Computed values

Task: estimate the mTASK result for PrZnSbO (space group No. 129).
Answer: largest atomic spin magnetic moment 1.884 μB

Task: estimate the HSE06 result for the (0 0 1) surface of MgY₆Ru₅ (space group No. 71) (7.2 Å film).
Answer: calculated band gap Eg 0.00 eV

Task: estimate the LDA result for Re substituting for W (next to 3 Mo, 4 Ta and 7 W) in Ta₂W₄Mo (space group No. 166) (1 in 16).
Answer: D(E) averaged from about 0.4 eV below to about 0.4 eV above EF 0.412 states/eV per atom

Q: What does PBEsol give for the neutral Ru vacancy (site 3 of 3) in TaRu₃ (space group No. 12) (32-atom cell, Ta-rich)?
A: The formation energy is 2.58 eV.

Task: estimate the HISS result for the (101̄0) surface of Hf₆GaP₂ (space group No. 189) (6.2 Å film) (remark: doubtful: it includes the strain energy of another functional's geometry).
Answer: surface energy σ 2.00 J m⁻²

Q: What does r2SCAN give for the (112̄0) surface of Zr₄CuC₂N (space group No. 166) (4.9 Å film)?
A: The work function Φ is 3.08 eV.

Task: estimate the optB86b-vdW result for Cr₂Rh₃ (space group No. 139).
Answer: D(E) averaged from about 0.4 eV below to about 0.4 eV above EF 1.088 states/eV per atom

Q: What does PBEsol+D3(BJ) give for the (101̄0) surface of Ga₃Bi (space group No. 194) (11.4 Å film) (remark: doubtful)?
A: The D(E) averaged from about 0.2 eV below to about 0.2 eV above EF is 0.289 states/eV per atom.

Task: estimate the r²SCAN+D3(BJ) result for As substituting for Se in 2H-NbSe2 (space group P63/mmc) (1 in 16) (remark: doubtful: the cells may differ in a second way, such as a distortion that only some of them made, so their differences needn't come from the stated change).
Answer: D(E) averaged from about 0.4 eV below to about 0.4 eV above EF 0.661 states/eV per atom

Q: What does PBEsol give for Na₂PtTe₂ (space group No. 36) (remark: without LO-TO splitting)?
A: The highest phonon wavenumber at q = 0 (without LO–TO splitting) is 191 cm-1.

Task: estimate the r2SCAN result for Te substituting for Po in rock-salt SrPo (1 in 16).
Answer: calculated largest eigenvalue gap in the neighborhood of the Fermi level 2.010 eV and calculated gap between the highest occupied and lowest unoccupied levels 2.010 eV

Q: What does HSE06 give for the (101̄0) surface of Sr₂RuGa₃ (space group No. 194) (5.0 Å film)?
A: The calculated band gap Eg is 0.00 eV.